DFT results

PET-OMAD-S (machine-learned potential) run on CuAg2C3N3S3 (space group Cm), +2.4% biaxial strain in the (001) plane finished: cell volume per atom = 21 Å^3/atom
r2SCAN+D3(BJ)-ATM run on cubic MgPd2Ag (space group Fm-3m, cubic) finished: cell volume per atom = 16 Å^3/atom